First-principles data

| Crystal | System | Functional | Remark | Bader charge of O (ground state) [e] | Bader charge of O (with the core hole, counting its charge) [e] |
|---|---|---|---|---|---|
| OH-terminated m-ZrO2(-111) (4.5 bridging OH nm⁻²) | surface O atom (bonded to 2 Zr, and to Zr of the adsorbate; 0.3 Å below the adsorbate-free surface's top heavy atom) beside the adsorbed product of the step O-H* + O-Zr(C5H5)(NMe2)2* → (O)2Zr(C5H5)(NMe2)* + HNMe2 (earlier: ZrCp(NMe2)3 binds at O-H and loses NMe2 as HNMe2), adsorbed at an areal density of 0.75/nm² | r²SCAN on r²SCAN+rVV10 geometries | the product may have lower forms | -1.29 | -0.80 |